{"formula": "AuAgCs2Te2", "sg": "P-6m2", "xc": "PBEsol", "bulk modulus [GPa]": 29}
{"formula": "Mn2Ba6N6O", "sg": "R-3", "xc": "PET-OMat-S (machine-learned potential)", "bulk modulus [GPa]": 49}
{"formula": "ordered Sn0.375Ge0.3125Si0.3125", "sg": "P3m1", "xc": "GFN1-xTB (tight binding)", "bulk modulus [GPa]": 62}
{"formula": "KB2AsO6", "sg": "R-3", "xc": "PBEsol", "bulk modulus [GPa]": 72}
{"formula": "Pt3IrZr2Si4", "sg": "P-4m2", "xc": "PET-OMat-S (machine-learned potential)", "bulk modulus [GPa]": 188}
{"formula": "CdNi2Sc3", "sg": "P4/mmm", "xc": "HSEsol", "bulk modulus [GPa]": 97}
{"formula": "Al2Au2Zn2Sr", "sg": "R-3m", "xc": "r2SCAN", "bulk modulus [GPa]": 72}
{"formula": "Zn4Pt5Mn", "sg": "P4/mmm", "xc": "MACE-MPA-0 (machine-learned potential)", "bulk modulus [GPa]": 178}
{"formula": "NbV4Ir", "sg": "F-43m", "xc": "PET-OMat-S (machine-learned potential)", "bulk modulus [GPa]": 200}
{"formula": "Ag4TiSc", "sg": "P4/mmm", "xc": "PET-OMat-S (machine-learned potential)", "bulk modulus [GPa]": 98}
{"formula": "ordered InAs0.25Sb0.75", "sg": "I-42m", "xc": "SOGGA", "bulk modulus [GPa]": 47}
{"formula": "Sr3GeS", "sg": "Pm-3m", "xc": "PBEsol", "bulk modulus [GPa]": 34}
{"formula": "MoNbCN", "sg": "P3m1", "xc": "PET-OMat-S (machine-learned potential)", "bulk modulus [GPa]": 315}
{"formula": "Zr4C2NO", "sg": "Imma", "xc": "SevenNet-l3i5 (machine-learned potential)", "bulk modulus [GPa]": 224}
{"formula": "CdLi2SiS2Se2", "sg": "Fmm2", "xc": "PBEsol", "bulk modulus [GPa]": 41}
{"formula": "Zn2Ir2TiScMg2", "sg": "P-4m2", "xc": "PBEsol", "bulk modulus [GPa]": 128}
{"formula": "YGe3", "sg": "Cmcm", "case": "2 GPa", "xc": "PET-OMat-S (machine-learned potential)", "bulk modulus [GPa]": 81}
{"formula": "ordered HgBe2Se0.5Te2.5", "sg": "P3m1", "xc": "r2SCAN", "bulk modulus [GPa]": 52}
{"formula": "RuBa2LiO6", "sg": "Fm-3m", "xc": "SevenNet-0 (machine-learned potential)", "bulk modulus [GPa]": 86}
{"formula": "Co5Rh", "sg": "P-62m", "xc": "PET-OMat-S (machine-learned potential)", "bulk modulus [GPa]": 147}
{"formula": "CdPb3Se4", "sg": "P4/mmm", "xc": "PBEsol", "bulk modulus [GPa]": 55}
{"formula": "PtPd2In", "sg": "P4/mmm", "xc": "PBEsol", "bulk modulus [GPa]": 191}
{"formula": "ordered MnAl0.5Ga0.5", "sg": "P4/mmm", "xc": "HSE06", "remark": "doubtful", "bulk modulus [GPa]": 67}
{"formula": "TlHF2", "sg": "R-3m", "xc": "SevenNet-0 (machine-learned potential)", "bulk modulus [GPa]": 20}